crystal  symmetry  case  theory  remark  ⟨d_NN⟩ [Å]  geometric slab thickness excluding atomic radii [Å]  minimum nearest-neighbour distance [Å]
Ga2InAl2P3As2(010) surface  Cm  t_film = 8.0 Å  GGA-PBE  -  2.400  6.883  2.342
wolframite-type manganese(II) molybdate(001) surface  -  t_film = 7.5 Å  GGA-PBE  not the ground state  1.840  7.024  1.757
PtCu5  Cmmm  (010) surface, 21.5 Å film  r2SCAN meta-GGA  -  2.542  19.75  2.511
NbTiN2(001) surface  I4_1/amd  t_film = 8.7 Å  GGA-PBE  -  2.127  6.857  2.054
Sn2AuPd(11-20) surface  P-3m1  t_film = 4.2 Å  GGA-PBEsol  -  2.687  2.922  2.664
NiS  Fm-3m  (001) surface, 11.6 Å film  GGA-PBEsol  -  2.229  9.775  2.184
Al2BaSi2(010) surface  Pnma  t_film = 6.4 Å  GGA-PBE  -  2.633  4.593  2.446
AlAgRhRu(110) surface  F-43m  t_film = 6.6 Å  GGA-PBE  -  2.581  5.129  2.524